Computed values

monoclinic zirconium oxide, Ge<sub>Zr</sub>-O<sub>i</sub> associate, charge +2, on the O site with 3 Zr at 2.05 to 2.16 Å, atom: Zr with 8 O at 2.06 to 2.34 Å, 2.3 Å from the defect by HSE06 ΔSCF on r²SCAN geometries (remark: such values missed their lab check, which had only other elements) => core-level Zr 3d binding-energy shift (relative to the perfect crystal) 0.57 eV